First-principles data

InNi7As2 [I4/mmm] by r2SCAN meta-GGA => interband ε2 (3 eV) 9.6, interband ε2 (5 eV) 5.7
La6GeSe5 [C2/m] by r²SCAN+rVV10 => interband ε2 (3 eV) 4.6, interband ε2 (5 eV) 7.6
CoSbTe [Pmn21] by r2SCAN meta-GGA => interband ε2 (0.5 eV) 0.29, interband ε2 (0.75 eV) 2.1, interband ε2 (1 eV) 5.3, interband ε2 (1.25 eV) 12, interband ε2 (1.5 eV) 21, interband ε2 (2 eV) 23
Y4Mg3 [I4/mmm] by r2SCAN meta-GGA => interband ε2 (0.5 eV) 62, interband ε2 (0.75 eV) 46, interband ε2 (1 eV) 33, interband ε2 (1.25 eV) 28, interband ε2 (1.5 eV) 22, interband ε2 (2 eV) 17
Mg10CaBa [Pmmm] by r2SCAN meta-GGA => interband ε2 (3 eV) 5.3, interband ε2 (5 eV) 1.3
Zn5Au4Pd [P4/mmm] by r2SCAN meta-GGA => interband ε2 (3 eV) 8.6, interband ε2 (5 eV) 4.3
MnFe8 [I4/mmm] by r2SCAN meta-GGA => interband ε2 (0.5 eV) 67, interband ε2 (0.75 eV) 57, interband ε2 (1 eV) 44, interband ε2 (1.25 eV) 33, interband ε2 (1.5 eV) 30, interband ε2 (2 eV) 26
Pt3Te8 [R-3] by r²SCAN+rVV10 => interband ε2 (0.5 eV) 118, interband ε2 (0.75 eV) 51, interband ε2 (1 eV) 34, interband ε2 (1.25 eV) 28, interband ε2 (1.5 eV) 24, interband ε2 (2 eV) 18
Ag2CuPd [Pmma] by r2SCAN meta-GGA => interband ε2 (3 eV) 8.1, interband ε2 (5 eV) 4.2
CaRh2P2 [I4/mmm] by r2SCAN meta-GGA => interband ε2 (0.5 eV) 42, interband ε2 (0.75 eV) 33, interband ε2 (1 eV) 30, interband ε2 (1.25 eV) 24, interband ε2 (1.5 eV) 22, interband ε2 (2 eV) 17
Rh5Fe4Cr [P4/mmm] by r2SCAN meta-GGA => interband ε2 (0.5 eV) 47, interband ε2 (0.75 eV) 45, interband ε2 (1 eV) 39, interband ε2 (1.25 eV) 28, interband ε2 (1.5 eV) 30, interband ε2 (2 eV) 33
Ti3Ru2Ag [P4/mmm] by r2SCAN meta-GGA => interband ε2 (0.5 eV) 33, interband ε2 (0.75 eV) 29, interband ε2 (1 eV) 36, interband ε2 (1.25 eV) 30, interband ε2 (1.5 eV) 26, interband ε2 (2 eV) 28
Ca2SbS [R-3m] by r²SCAN+rVV10 => interband ε2 (0.5 eV) 0.00, interband ε2 (0.75 eV) 1.4, interband ε2 (1 eV) 7.7, interband ε2 (1.25 eV) 8.7, interband ε2 (1.5 eV) 4.9, interband ε2 (2 eV) 1.3
Be5Pd6Li [Immm] by r2SCAN meta-GGA => interband ε2 (0.5 eV) 47, interband ε2 (0.75 eV) 33, interband ε2 (1 eV) 25, interband ε2 (1.25 eV) 19, interband ε2 (1.5 eV) 17, interband ε2 (2 eV) 15
Pd8Cu2Bi [C2/m] by r2SCAN meta-GGA => interband ε2 (0.5 eV) 86, interband ε2 (0.75 eV) 66, interband ε2 (1 eV) 51, interband ε2 (1.25 eV) 37, interband ε2 (1.5 eV) 30, interband ε2 (2 eV) 19
SnPd6Ba2P [R-3m] by r2SCAN meta-GGA => interband ε2 (0.5 eV) 34, interband ε2 (0.75 eV) 38, interband ε2 (1 eV) 22, interband ε2 (1.25 eV) 14, interband ε2 (1.5 eV) 15, interband ε2 (2 eV) 16